Simulation summary

We ran DFT-r2SCAN on an O atom (neighbours Ga at 1.91 Å (which has 4 O), Zn at 1.97 Å (4 O), Zn at 2.04 Å (4 O), In at 2.32 Å (4 O); 3.29 Å from the defect) at an O vacancy holding one H (charge 0; as H on metal; the missing O was bonded to 1 In, 1 Ga and 1 Zn; nearest metals Zn at 2.1 Å, Ga at 2.2 Å, In at 2.3 Å, Zn at 2.8 Å and In at 3.0 Å) in a-InGaZnO4 (low density, 5.24 g/cc) (remark: not checked against measurements; a learned potential made the glass; this form is never the stable one in HSE06) and found that its isotropic ¹⁷O hyperfine coupling is -115 MHz, its principal ¹⁷O hyperfine value (smallest in size) is -103 MHz, its principal ¹⁷O hyperfine value (middle in size) is -103 MHz and its principal ¹⁷O hyperfine value (largest in size) is -138 MHz.